Computed values

[PBEsol on r²SCAN+rVV10 geometries] free-standing (101) slab of tetragonal (P42/nmc) HfO2 with 6 cation layers, indexed on a 3.6 × 3.6 × 5.2 Å cell, with 2 H2O taken up on each face, doped with 1 Si for Hf per 45 Å² cell, dopants in the outermost cation layer at the face with the lower vacuum level before doping (remark: not checked against measurements; includes the doped film's leaving its phase): Si incorporation energy with uptake of α-cristobalite SiO2 and release of monoclinic HfO2 = 0.184 eV per Si
[LDA on r²SCAN+rVV10 geometries] free-standing (111) slab of polar orthorhombic (Pca21) Hf0.5Zr0.5O2 with 6 cation layers, polar axis c, Hf and Zr in alternate planes, with 1 × (OH⁻ added on the positive face and H⁺ added on the negative face), doped with 1 Si for Hf per 45 Å² cell, dopants in the middle layers (remark: not checked against measurements): Si incorporation energy with uptake of α-cristobalite SiO2 and release of monoclinic HfO2 = 1.886 eV per Si